crystal	space group	functional	incompressibility [GPa]
barium iodide	Fm-3m	TPSS	19
Sc2Ti2O7	Fd-3m	DFT (PBEsol)	206